* hexagonal tantalum mononitride (P-6m2), cleavage through a sheet of Cu on Ta sites in the (10-10) plane, WC-type structure, 2.95 Cu per nm² or 1 per 4 primitive cells of the plane, neutral cell, cut between atomic planes 1.70 Å apart, with N outermost on one side and Ta on the other: RPBE on rescaled r²SCAN geometries (remark: not checked against measurements; may be of another magnetic state; the clean faces are a reconstruction, which may need heat to form) change in relaxed work of separation per Cu atom (bulk-to-surface segregation energy, negative if embrittling) -0.35 eV, relative change in relaxed W_sep vs. the pure crystal -5.6 %, Griffith work of fracture after relaxation (both fracture surfaces together) 2.75 J m⁻²